Simulation summary

formula  space group  theory  remark  d(log moment)/d(log volume)  inverse volume compressibility [GPa]
Gd2B3C2  Cmmm  DFT (r2SCAN)  -  0.04  145
Ca5Au2Bi  I4/mcm  DFT (r2SCAN)  -  -1.14  36.0
PrMn2Si2  I4/mmm  DFT (r2SCAN)  4f moments left out  0.76  89.7
Gd2CI  P63/mmc  DFT (r2SCAN)  -  0.08  66.9
Zr4Cr4Si7  I4/mmm  DFT (r2SCAN)  -  2.88  135
VNiP  Pnma  DFT (r2SCAN)  -  4.11  181
Ca2FeO4  Pbam  r2SCAN+U  -  0.09  132
Co3NiGa4  P4/mmm  DFT (r2SCAN)  -  2.28  178
Mo2FeB2  Immm  DFT (r2SCAN)  -  2.93  284
CrMnRh4Ga2  P4/mmm  DFT (r2SCAN)  -  0.55  203
ScCoRuAl  F-43m  DFT (r2SCAN)  -  6.91  131
CeCrGe3  P63/mmc  DFT (r2SCAN)  -  1.25  79.2